Computed values

Compound & Symmetry & expt. & Method & Formation enthalpy [eV per atom] \\
\hline
Ca2BN2Cl & Pnma & - & r2SCAN meta-GGA & -1.76 \\
NaUN2 & R-3m & - & DFT (PBE) & -1.00 \\
Rb2AgCl4 & P4/mmm & - & r²SCAN+rVV10 & -1.58 \\
Cs2LiVO4 & F-43m & - & r2SCAN meta-GGA & -2.40 \\
Cu5HgS4 & C2 & - & r2SCAN meta-GGA & -0.22 \\
delafossite AgCrO2 & - & - & DFT (PBE) & -1.34 \\
FeNiGe & F-43m & - & r2SCAN meta-GGA & -0.09 \\
ZnSb2O6 & P42/mnm & - & DFT (PBE) & -1.36 \\
Sc6NiRuGa & Immm & - & r2SCAN meta-GGA & -0.46 \\
HoBi2O4Br & P4/mmm & - & r²SCAN+rVV10 & -2.24 \\
Lu4B2O9 & P1 & - & DFT (PBE) & -3.17 \\
FePtSb & F-43m & - & DFT (PBE) & -0.10 \\
Si3P2H6 & I213 & - & r2SCAN meta-GGA & -0.06 \\
Ni2Al2O5 & C2/m & - & r²SCAN+U & -2.41 \\
Cu3FeF6 & P-31m & - & r²SCAN+U & -1.73 \\
C3H4O2Se & P-1 & - & r²SCAN+rVV10 & -0.35 \\
Mo5Ge3 & I4/mcm & - & r2SCAN meta-GGA & -0.10 \\
MgNi7H4 & I4/mmm & - & DFT (PBE) & -0.06 \\
Ti8Pt3B6 & Cmmm & - & r2SCAN meta-GGA & -0.93 \\
CuNiO2 & I41/amd & - & r2SCAN meta-GGA & -0.88 \\
Ca2FePt7P3 & I-4m2 & - & r2SCAN meta-GGA & -0.88 \\
Mn2CuBe3 & P63/mmc & - & r2SCAN meta-GGA & -0.18 \\
TlSrI3 & Pnma & - & r²SCAN+rVV10 & -1.46 \\
ZnHfN2 & P3m1 & - & DFT (PBEsol) & -1.06 \\
MnZnGe2As4 & P2221 & - & r2SCAN meta-GGA & -0.20 \\
NiMn2Cl6 & C2/m & - & r²SCAN+U & -1.41 \\
CdCoTc2O6 & R3 & - & r²SCAN+U & -1.55 \\
FeReO4 & P-1 & - & r2SCAN meta-GGA & -1.52 \\
HoPt & Pm-3m & HoPt (Pnma): formation enthalpy -243.5 kJ/mol (298 K, high temperature calorimetry) & DFT (PBE) & -1.22 \\
Li2BaCdAs2 & P2/m & - & r2SCAN meta-GGA & -0.93 \\
LiMn3O6 & Cm & - & r²SCAN+U & -1.99 \\
Cs2SCl4 & P4/mmm & - & DFT (PBE) & -1.23 \\